Relaxed structures from a DFT study of a Si vacancy near the interface of SiO2 on Si(111)

They can include metastable forms and reference structures, such as a clean host or a free molecule. Learned potentials proposed many of the starting structures, and made any amorphous part.

A periodic cell (H12O170Si363, charge +1, net moment 1 μB), relaxed in HSE06:
545
Lattice="11.5491 13.3358 0 -11.5491 13.3358 0 -0.2515 0.7446 30.4363" pbc="T T T"
Si -2.014 3.615 0.565
Si -2.013 16.952 0.556
Si -0.117 0.273 0.701
Si 1.95 3.448 0.745
Si 0.02 6.894 0.724
Si 3.748 6.928 0.729
Si -5.966 10.322 0.714
Si -1.973 10.255 0.68
Si 1.842 10.273 0.743
Si 5.592 10.328 0.699
Si -3.957 13.542 0.654
Si 7.597 13.538 0.659
Si -0.117 13.617 0.706
Si 0.014 20.231 0.743
Si 3.744 20.265 0.747
Si -1.977 23.586 0.691
Si -7.781 13.722 0.791
Si 3.768 13.726 0.801
Si 1.946 16.787 0.765
Si -5.883 16.929 0.837
Si 5.665 16.929 0.841
Si 1.836 23.602 0.752
Si -3.936 6.846 0.853
Si -3.941 20.185 0.852
Si -0.095 2.499 1.442
Si -3.971 9.161 1.354
Si 7.578 9.161 1.368
Si -9.708 12.514 1.449
Si -3.907 15.798 1.406
Si 7.641 15.796 1.408
Si 1.89 5.716 1.478
Si -1.943 5.798 1.486
Si -0.068 9.13 1.492
Si 3.745 9.145 1.532
Si -5.888 12.518 1.512
Si -2.021 12.473 1.474
Si 1.841 12.518 1.451
Si 5.664 12.519 1.513
Si 9.531 12.468 1.479
Si -0.1 15.841 1.457
Si -1.949 19.132 1.49
Si 1.885 19.056 1.499
Si -0.072 22.464 1.514
Si -7.818 9.14 1.558
Si -5.896 19.151 1.583
Si 5.654 19.15 1.586
Si -7.738 15.832 1.761
Si 3.812 15.835 1.773
Si -0.089 2.486 3.819
Si -1.975 5.795 3.84
Si 1.859 5.77 3.842
Si -3.951 9.148 3.753
Si -0.09 9.134 3.84
Si 7.605 9.148 3.772
Si -9.717 12.489 3.821
Si -2.019 12.479 3.831
Si 1.835 12.493 3.822
Si 9.534 12.473 3.834
Si -3.917 15.801 3.795
Si -0.093 15.828 3.836
Si 7.635 15.801 3.794
Si -1.979 19.129 3.847
Si -7.812 9.13 3.908
Si 3.766 9.141 3.878
Si -5.878 12.486 3.864
Si 5.679 12.49 3.866
Si 1.852 19.105 3.866
Si -5.877 19.152 3.916
Si 5.67 19.151 3.917
Si -0.092 22.464 3.865
Si -7.773 15.815 4.048
Si 3.779 15.818 4.059
Si -3.92 4.692 4.6
Si -0.069 4.689 4.644
Si -5.854 8.05 4.64
Si -2.031 8.033 4.594
Si 1.835 8.01 4.607
Si -7.806 11.371 4.644
Si -3.943 11.353 4.597
Si -0.088 11.368 4.604
Si 3.751 11.376 4.638
Si 7.61 11.357 4.61
Si -2.007 14.703 4.625
Si 9.546 14.698 4.614
Si -3.922 18.027 4.606
Si -2.028 21.361 4.62
Si -0.087 24.701 4.617
Si 3.764 4.715 4.722
Si 5.706 8.047 4.653
Si -9.738 14.691 4.663
Si -5.821 14.692 4.672
Si 1.812 14.694 4.668
Si 5.734 14.695 4.679
Si -0.077 18.03 4.67
Si 3.765 18.052 4.735
Si 1.807 21.328 4.675
Si -3.923 4.701 6.959
Si -0.078 4.697 6.991
Si 3.761 4.708 7.045
Si -5.859 8.044 6.993
Si -2.025 8.032 6.965
Si 1.832 8.025 6.958
Si 5.705 8.04 7.016
Si -3.936 11.346 6.955
Si -7.803 11.361 7.001
Si -0.094 11.366 6.961
Si 3.758 11.371 6.996
Si 7.619 11.355 6.972
Si -9.733 14.687 7.017
Si -5.842 14.683 7.012
Si -2.015 14.702 6.99
Si 1.82 14.689 7.022
Si 5.717 14.692 7.021
Si 9.541 14.699 6.975
Si -3.929 18.034 6.967
Si -0.089 18.033 7.026
Si -2.025 21.357 7
Si -0.094 24.699 6.975
Si 3.765 18.045 7.059
Si 1.784 21.326 7.05
Si 1.823 10.247 7.744
Si -0.106 0.239 7.792
Si -2.008 3.589 7.752
Si 1.834 3.582 7.785
Si -3.942 6.92 7.774
Si -0.09 6.927 7.753
Si 3.759 6.94 7.765
Si -5.862 10.263 7.771
Si -2.01 10.252 7.76
Si 5.693 10.266 7.778
Si -7.789 13.586 7.785
Si -3.924 13.557 7.758
Si -0.106 13.575 7.785
Si 3.769 13.594 7.788
Si 7.634 13.571 7.776
Si -5.845 16.918 7.754
Si -2.019 16.933 7.776
Si 1.834 16.918 7.794
Si 5.714 16.927 7.764
Si -3.926 20.239 7.813
Si 3.758 20.273 7.787
Si -2.009 23.585 7.777
Si 1.813 23.569 7.767
Si -0.159 20.219 7.901
Si -2.006 3.598 10.099
Si 1.837 3.589 10.127
Si -3.946 6.927 10.14
Si -0.085 6.931 10.112
Si 3.735 6.941 10.101
Si 1.815 10.243 10.097
Si -5.862 10.254 10.125
Si -2.004 10.255 10.125
Si 5.696 10.265 10.132
Si -3.941 13.53 10.099
Si -7.792 13.583 10.148
Si -0.111 13.568 10.138
Si 7.625 13.575 10.125
Si 11.439 13.576 10.148
Si -5.836 16.918 10.092
Si -2.046 16.914 10.136
Si 1.841 16.919 10.138
Si 5.725 16.93 10.106
Si 3.75 20.268 10.126
Si -2.009 23.593 10.142
Si 1.8 23.553 10.117
Si 3.771 13.595 10.152
Si -3.956 20.235 10.197
Si -0.226 20.179 10.334
Si -3.933 15.741 10.848
Si -0.097 2.48 10.885
Si -2.002 5.823 10.887
Si 1.839 5.813 10.903
Si -0.096 9.137 10.94
Si -3.926 9.158 10.914
Si 3.752 9.16 10.868
Si -9.73 12.442 10.889
Si -5.862 12.465 10.925
Si 1.83 12.458 10.879
Si 5.704 12.482 10.936
Si -7.763 15.839 10.875
Si -0.104 15.81 10.863
Si 3.799 15.847 10.885
Si 7.641 15.8 10.886
Si -5.916 19.141 10.874
Si 1.826 19.144 10.905
Si 5.667 19.138 10.915
Si -3.925 22.487 10.925
Si 3.75 22.489 10.883
Si -2.033 12.465 10.953
Si 9.52 12.472 10.967
Si -0.121 22.451 10.976
Si -2.21 19 11.251
Si -0.073 2.498 13.224
Si -1.956 5.841 13.233
Si -7.77 9.191 13.219
Si 3.759 9.168 13.203
Si 1.824 12.442 13.221
Si -9.71 12.461 13.231
Si -0.097 15.792 13.196
Si 7.668 15.806 13.232
Si -7.718 15.893 13.216
Si -3.852 15.862 13.175
Si 3.827 15.888 13.228
Si -5.8 19.156 13.21
Si 1.923 19.222 13.241
Si 1.905 5.831 13.259
Si -0.098 9.136 13.316
Si -3.904 9.175 13.273
Si -5.822 12.518 13.284
Si -2.046 12.49 13.324
Si 5.705 12.499 13.298
Si 9.508 12.498 13.338
Si 5.691 19.151 13.27
Si -3.905 22.519 13.278
Si -0.095 22.489 13.336
Si -3.637 18.19 13.579
Si -9.649 14.726 13.831
Si 1.91 14.711 13.838
Si -3.88 4.7 13.94
Si 5.7 8.06 13.918
Si -0.028 4.711 14.027
Si 1.874 8.046 14.046
Si -5.848 8.062 13.95
Si -7.763 11.399 14.03
Si 3.772 11.371 14.021
Si 5.727 14.749 14.029
Si -5.796 14.788 13.986
Si -2.032 8.021 14.131
Si -0.121 11.376 14.064
Si -1.993 14.731 14.106
Si 9.584 14.737 14.115
Si 0.22 17.916 14.097
Si 1.886 21.422 14.068
Si -0.11 24.733 14.084
Si -3.956 11.366 14.18
Si 7.597 11.374 14.192
Si -7.725 18.08 14.154
Si 3.778 18.057 14.21
Si -2.024 21.438 14.185
Si -3.731 18.116 15.996
Si -9.598 14.709 16.11
Si 1.941 14.688 16.115
Si -3.839 4.677 16.25
Si 5.709 8.074 16.228
Si -5.837 8.067 16.264
Si -5.786 14.794 16.317
Si 0.01 4.729 16.373
Si 1.895 8.052 16.397
Si -7.782 11.392 16.376
Si -0.17 11.375 16.42
Si 3.744 11.358 16.363
Si 5.727 14.764 16.37
Si 0.014 18.101 16.379
Si 1.913 21.419 16.413
Si -0.157 24.733 16.435
Si -2.058 7.959 16.525
Si -1.93 14.772 16.493
Si 9.621 14.766 16.503
Si -2.035 21.337 16.541
Si -3.987 11.354 16.598
Si 7.558 11.354 16.605
Si -7.733 18.102 16.587
Si 3.792 18.101 16.641
Si -7.709 13.645 17.011
Si 3.813 13.594 17.025
Si -5.648 17.055 16.993
Si 1.86 3.471 17.145
Si 1.774 10.289 17.09
Si 0.078 13.637 17.053
Si -11.455 13.656 17.057
Si -4.054 20.177 17.08
Si 1.794 23.662 17.103
Si -1.907 3.698 17.237
Si -4.085 6.808 17.158
Si -0.021 6.944 17.169
Si -3.921 13.667 17.162
Si 7.631 13.664 17.174
Si 1.857 16.784 17.155
Si 5.823 16.993 17.163
Si -1.924 17.058 17.167
Si 0 20.315 17.173
Si 3.883 7.077 17.285
Si -5.973 10.183 17.276
Si -2.052 10.178 17.305
Si 5.572 10.177 17.259
Si 3.877 20.424 17.313
Si -2.038 23.552 17.329
H 3.739 13.635 18.503
H -7.747 13.703 18.49
O -10.978 13.825 18.632
O 0.562 13.807 18.626
O -5.245 17.285 18.586
O -4.575 19.84 18.626
O 1.579 3.01 18.721
O -4.634 6.484 18.701
O 1.65 10.322 18.718
O 1.53 16.341 18.72
O 1.678 23.681 18.731
O -4.113 13.874 18.784
O 7.451 13.88 18.795
O 6.146 17.234 18.767
O -1.818 17.319 18.798
O -1.804 3.93 18.872
O 4.17 7.458 18.887
O -6.279 9.871 18.885
O 5.26 9.865 18.866
O -2.007 9.958 18.947
O 4.151 20.811 18.913
O -1.992 23.344 18.971
Si 0.189 6.837 19.5
Si -10.319 14.99 19.544
Si 1.208 14.975 19.543
Si 0.226 20.183 19.504
Si -4.921 18.545 19.565
Si 6.571 18.531 19.654
Si 4.56 8.743 19.836
H 1.232 5.854 19.866
Si -6.984 8.756 19.859
H 1.281 19.208 19.86
O -1.272 6.288 20.037
O -1.227 19.623 20.038
O 0.625 8.298 20.105
Si 1.631 9.577 20.143
O -3.563 11.685 20.081
O 7.985 11.712 20.126
O 0.648 21.648 20.099
Si -2.011 4.843 20.209
Si -3.516 13.291 20.153
Si 8.046 13.319 20.172
Si -1.99 18.187 20.17
Si 1.646 22.934 20.155
O -2.005 13.803 20.338
O -8.988 14.432 20.266
O 2.553 14.447 20.258
Si -2.638 10.394 20.371
O 9.56 13.825 20.351
O -3.577 18.303 20.418
Si -2.638 23.755 20.396
O -3.603 4.935 20.453
O 3.161 9.207 20.496
O 3.173 22.57 20.524
O -6.178 18.688 20.594
O 0.155 1.93 20.709
O 0.132 15.246 20.704
O 5.324 18.728 20.676
O -5.993 8.507 21.133
O 5.553 8.506 21.112
O -3.546 9.258 21.061
O -3.549 22.603 21.056
O 1.137 10.66 21.22
O 1.131 24.007 21.229
O -1.476 10.736 21.412
O -4.349 13.807 21.397
O 7.214 13.864 21.403
Si -0.903 14.236 21.428
Si 10.669 14.256 21.435
O -1.482 24.083 21.449
O -1.406 4.176 21.526
O 4.769 14.734 21.549
O -1.401 17.476 21.471
O -6.776 14.719 21.557
Si -8.371 14.794 21.707
Si 3.174 14.809 21.7
O -0.14 12.911 21.928
O -0.129 26.259 21.935
Si 6.722 9.167 22.046
Si -0.102 11.3 22.013
Si -0.1 24.65 22.031
Si -4.817 9.165 22.06
O -8.828 16.287 22.14
O 2.719 16.304 22.13
Si -6.329 18.83 22.211
Si 5.195 18.857 22.288
Si -5.51 14.207 22.402
Si 6.035 14.23 22.4
O 1.409 6.779 22.565
O -5.231 10.622 22.623
O 6.31 10.623 22.614
O -1.521 15.125 22.636
O -4.903 19.435 22.643
O 1.392 20.17 22.594
O -4.908 6.099 22.686
O 3.958 6.411 22.694
O 10.06 15.138 22.653
O 2.645 13.785 22.842
Si -1.113 16.692 22.842
O 3.944 19.786 22.763
Si -1.099 3.371 22.877
H 0.627 7.176 22.948
O -8.898 13.771 22.852
O -6.389 17.423 23.002
H 0.616 20.582 22.976
O 5.122 17.448 23.074
O 0.425 16.79 23.224
O 0.44 3.493 23.251
O -5.956 12.971 23.305
O 5.597 12.977 23.283
O -4.937 15.33 23.392
O 6.587 15.348 23.406
O -4.442 21.734 23.434
Si 2.002 3.395 23.528
O -4.423 8.402 23.451
O 0.017 10.845 23.542
Si 1.985 16.734 23.516
Si 2.587 6.327 23.583
Si 2.555 19.686 23.615
O 0.026 24.191 23.558
Si -5.504 11.561 23.904
Si 6.045 11.569 23.89
Si -4.516 6.893 24.021
Si -4.527 20.22 23.99
O -1.859 4.019 24.127
O 2.507 4.801 24.074
Si -5.552 16.616 24.12
O -1.866 17.371 24.08
O 2.449 18.15 24.067
Si 5.984 16.623 24.159
Si -9.283 14.037 24.411
Si 2.264 14.046 24.404
O -3.122 6.326 24.643
O 2.331 15.637 24.648
O -3.13 19.663 24.618
O -10.798 13.589 24.679
O 0.75 13.596 24.675
O -9.219 15.626 24.658
O -6.73 11.052 24.814
O 4.819 11.064 24.802
O -4.327 17.399 24.789
O 7.219 17.403 24.813
O -4.218 11.739 24.882
O 7.333 11.752 24.869
H -1.691 13.101 24.895
H 9.858 13.093 24.888
O 2.385 7.152 24.975
Si 0.723 10.58 24.957
O 2.301 10.885 24.95
Si -2.905 18.099 25.047
O -5.749 19.95 25.038
O 2.367 20.485 25.019
Si 0.722 23.92 24.977
O 2.301 24.212 24.972
Si -2.906 4.761 25.074
O 5.804 19.967 25.064
O 0.591 9.016 25.278
O 3.305 13.255 25.349
O -6.546 16.224 25.33
O 0.579 22.357 25.302
O -8.242 13.248 25.359
O 5.008 16.214 25.376
Si -8.002 11.666 25.597
Si 3.545 11.672 25.585
Si -0.435 13.058 25.639
Si -0.44 26.395 25.64
O 0.007 11.541 26.039
Si 1.48 7.928 26.07
Si 1.465 21.272 26.103
O 0.006 24.883 26.056
Si -4.01 11.972 26.474
Si 7.533 11.98 26.463
O -2.455 4.64 26.621
O -2.449 17.974 26.594
Si -5.817 19.603 26.625
Si 5.731 19.614 26.648
O 7.509 13.545 26.849
O 0.352 7.13 26.944
O -2.61 11.291 26.915
O 8.932 11.305 26.92
O -4.018 13.538 26.852
Si -6.472 16.592 26.903
Si 5.083 16.602 26.942
O -0.572 13.954 26.963
O 10.962 13.969 26.953
O -5.76 18.043 27.023
O 5.793 18.054 27.045
O 0.338 20.468 26.97
O -4.512 7.035 27.174
O 2.473 8.578 27.171
O -7.784 11.458 27.189
O 3.76 11.456 27.176
O -4.514 20.357 27.161
O 2.462 21.922 27.2
O 4.365 6.801 27.263
O -5.184 11.268 27.3
O 6.358 11.262 27.273
O 4.36 20.141 27.283
O -7.918 16.647 27.593
O 3.633 16.666 27.623
O -5.641 15.455 27.676
O 5.915 15.472 27.724
O -0.618 3.146 27.82
O -0.912 9.368 27.795
O 8.482 15.744 27.82
O -3.079 15.758 27.813
O -0.622 16.479 27.796
O -0.927 22.706 27.803
Si -2.13 3.704 27.902
O -9.983 15.107 27.936
O 1.568 15.119 27.941
Si -2.131 17.044 27.885
Si 3.76 8.081 28.014
O -6.665 9.231 28.024
O 4.882 9.231 28.017
Si -6.539 10.835 28.019
Si 5.009 10.836 28.005
Si -4.257 14.692 27.954
Si 7.295 14.69 27.967
Si 3.755 21.422 28.032
Si -0.031 1.655 28.054
O -2.072 7.046 28.077
Si -0.633 7.78 28.063
Si -2.231 10.264 28.1
Si -0.028 14.994 28.053
O -2.086 20.384 28.093
Si -0.65 21.121 28.083
Si -2.247 23.603 28.101
O -3.487 22.568 28.247
Si -3.566 7.621 28.302
O -3.468 9.23 28.269
Si -3.582 20.96 28.295
Si -8.857 15.968 28.703
Si 2.687 15.978 28.721
O -2.331 4.425 29.343
O -2.32 17.762 29.332
O -0.458 1.069 29.496
O 0.006 7.603 29.529
O 3.384 7.69 29.524
O -2.069 11.09 29.475
O -6.509 11.327 29.547
O 5.061 11.336 29.53
O -4.266 14.094 29.452
O 7.299 14.077 29.458
O -0.459 14.427 29.501
O -0.007 20.949 29.548
O 3.381 21.034 29.543
O -2.086 24.415 29.484
O 1.995 3.811 29.591
O -8.039 14.911 29.631
O 3.505 14.917 29.643
O 1.982 17.151 29.61
O -4.247 7.209 29.69
H 1.613 10.978 29.688
O -4.266 20.56 29.686
H 1.602 24.294 29.697
H -6.292 17.687 29.793
H 5.25 17.686 29.798
